[LDA+U] rhombohedral Al₂O₆TiZn in R3 (remark: doubtful): effective mass of electrons = 3.10 m_e
[MS0] tetragonal CaF₄Pb in I4₁/amd: effective mass of electrons = 0.93 m_e
[r2SCAN] trigonal BrKO₆Pd in P312 (remark: doubtful): effective mass of electrons = 2.30 m_e
[rev-vdW-DF2] rhombohedral BaBiBrCa in R3̄m: effective mass of electrons = 0.19 m_e
[r2SCAN] monoclinic ordered CdSnP₁.₅Sb₀.₅ in C2: effective mass of electrons = 0.04 m_e
[r2SCAN] rhombohedral ordered Mg₀.₇₅Cd₀.₂₅Se₀.₅Te₀.₅ in R3m: effective mass of electrons = 0.19 m_e
[PBEsol] monoclinic Br₃GaRb in C2/m: effective mass of electrons = 0.67 m_e
[PBEsol+D3(BJ)] CsGeTlCl6 in P312: effective mass of electrons = 1.60 m_e
[HSE12] cubic IrMnSnTi in F4̄3m: effective mass of electrons = 3.84 m_e
[rMS-RPBEl] trigonal KS₂Sc in P3̄m1: effective mass of electrons = 0.92 m_e
[LDA] orthorhombic ordered Mg₀.₂Zn₀.₄Hg₀.₄Te in Imm2: effective mass of electrons = 0.05 m_e
[PBEsol] CaHgC4N4S4 in I-4: effective mass of electrons = 1.66 m_e